First-principles data

We ran PBEsol+DMFT on a cadmium dopant on an aluminum site (CdAl) in TaIrCoAl (R3m) (1 in 8) and found that its largest persistent d-electron local moment in the paramagnet is 1.555 μB and its largest instantaneous d-electron local moment is 1.874 μB.
When La2VRh3As4 (C222) is calculated with PBEsol+DMFT, the largest persistent d-electron local moment in the paramagnet is 1.773 μB and the largest instantaneous d-electron local moment is 2.527 μB.
When Mn4Ga4AlIn3 (Imm2) is calculated with PBEsol+DMFT (remark: not the ground state), the largest persistent d-electron local moment in the paramagnet is 1.663 μB, the largest instantaneous d-electron local moment is 2.490 μB and the ratio of the quasiparticle effective mass to the band mass is 3.718.
When NiMn (P2/m) is calculated with PBEsol+DMFT, the largest persistent d-electron local moment in the paramagnet is 2.636 μB and the largest instantaneous d-electron local moment is 3.070 μB.
When Cu3VSSe3 (R3m) is calculated with PBEsol+DMFT, the largest persistent d-electron local moment in the paramagnet is 0.037 μB and the largest instantaneous d-electron local moment is 1.774 μB.
When a neutral nickel-on-ruthenium antisite (NiRu) in Ru2CoNi (P-6m2) (36-atom cell) is calculated with PBEsol+DMFT, the largest persistent d-electron local moment in the paramagnet is 0.564 μB and the largest instantaneous d-electron local moment is 1.612 μB.
We ran PBEsol+DMFT on MnIrPtGa (I-4m2) and found that its largest persistent d-electron local moment in the paramagnet is 3.734 μB and its largest instantaneous d-electron local moment is 3.872 μB.
We ran PBEsol+DMFT on an oxygen dopant on a nitrogen site (O_N) (next to 3 Hf and 3 V) in Hf2TiVN4 (R-3m) (25% O) and found that its largest persistent d-electron local moment in the paramagnet is 1.747 μB and its largest instantaneous d-electron local moment is 2.319 μB.
We ran PBEsol+DMFT on FeCo3B4 (Pm) and found that its largest persistent d-electron local moment in the paramagnet is 0.633 μB and its largest instantaneous d-electron local moment is 1.800 μB.
When the (10-10) surface plane of Zr3FeAl3Si2 (P-62m) (17.1 Å film) is calculated with PBEsol+DMFT, the largest persistent d-electron local moment in the paramagnet is 0.302 μB, the largest instantaneous d-electron local moment is 1.726 μB and the ratio of the quasiparticle effective mass to the band mass is 1.074.
We ran PBEsol+DMFT on a (100)-oriented slab of Rh2CoSe6 (about 9 Å thick (on the ordered crystal's own axes), with Te for the outermost Se) and found that its largest persistent d-electron local moment in the paramagnet is 0.185 μB, its largest instantaneous d-electron local moment is 1.395 μB and its ratio of the quasiparticle effective mass to the band mass is 1.201.
We ran PBEsol+DMFT on an indium dopant on a titanium site (InTi) in Ti2MnSe6 (C2/m) (1 in 6) and found that its largest persistent d-electron local moment in the paramagnet is 3.121 μB and its largest instantaneous d-electron local moment is 3.358 μB.